Computed values

Q: What does mBEEF give for Al substituting for Ni in ZrNi2Si2 (I4/mmm) (1 in 10) (remark: doubtful: it includes the strain energy of another functional's geometry)?
A: The energy of substitution is 0.9 eV.

Q: What does PET-OMat-S (machine-learned potential) give for $\mathrm{Sn_{Si}}$ (site 1 of 2) in Hf$_{5}$Si$_{4}$ (P4$_{1}$2$_{1}$2) (sublattice concentration 1/16)?
A: The energy of substitution is 1.7 eV.

Task: estimate the r2SCAN result for Ag substituting for Ru in TaRuRhNi (Pmmm) (1 in 8).
Answer: energy of substitution 0.9 eV

Q: What does MS-B86bl give for Bi substituting for Sn in La9AlSn2 (P4/mmm) (1 in 4) (remark: doubtful: it includes the strain energy of another functional's geometry)?
A: The energy of substitution is -0.1 eV.

Task: estimate the r2SCAN result for $\mathrm{Co_{Cu}}$ in NiCu$_{2}$Al$_{3}$ (P4/mmm) (sublattice concentration 1/8).
Answer: energy of substitution -0.8 eV

Q: What does PBEsol give for Pb substituting for In in Hf5In2 (P-1) (1 in 8)?
A: The energy of substitution is 0.3 eV.

Task: estimate the PET-OMat-S (machine-learned potential) result for $\mathrm{In_{Mg}}$ in MgLaCuP$_{2}$ (P3m1) (sublattice concentration 1/6).
Answer: energy of substitution 1.3 eV

Q: What does PET-OMat-S (machine-learned potential) give for $\mathrm{Ta_{Mo}}$ in Mo$_{2}$Si (I4/mcm) (sublattice concentration 1/16)?
A: The energy of substitution is -0.4 eV.

Q: What does MACE-MPA-0 (machine-learned potential) give for Bi substituting for S (site 1 of 3) in wurtzite-stannite Cu2ZnGeS4 (Pmn21) (1 in 16)?
A: The energy of substitution is 2.0 eV.

Task: estimate the SOGGA result for $\mathrm{P_{O}}$ in Fe$_{2}$O$_{3}$ (R-3c) (sublattice concentration 1/24) (remark: doubtful: it includes the strain energy of another functional's geometry).
Answer: energy of substitution 7.1 eV

Q: What does PBEsol give for $\mathrm{Ni_{Si}}$ in Sc$_{3}$Si$_{2}$ (P4/mbm) (sublattice concentration 1/12)?
A: The energy of substitution is 1.0 eV.

Task: estimate the r2SCAN result for Ga substituting for Sn in Ba3TiSn2O9 (P-3m1) (1 in 4).
Answer: energy of substitution 1.6 eV

Q: What does AM05 give for $\mathrm{Bi_{Sb}}$ in Al$_{2}$AsSb (R-3m) (sublattice concentration 1/13) (remark: doubtful: it includes the strain energy of another functional's geometry)?
A: The energy of substitution is 0.3 eV.

Task: estimate the HSE06 result for $\mathrm{Si_{As}}$ (5-fold site) in HfZrTiPdNi$_{3}$As$_{4}$ (P1) (sublattice concentration 1/12) (remark: doubtful: it includes the strain energy of another functional's geometry).
Answer: energy of substitution 0.8 eV

Q: What does r2SCAN give for $\mathrm{In_{Pb}}$ in Zr$_{5}$Pb$_{3}$Sb (P6$_{3}$/mcm) (sublattice concentration 1/12)?
A: The energy of substitution is 0.0 eV.

Task: estimate the r2SCAN result for $\mathrm{Zn_{Ga}}$ in CaRh$_{2}$GaGe (I4mm) (sublattice concentration 1/5).
Answer: energy of substitution 0.9 eV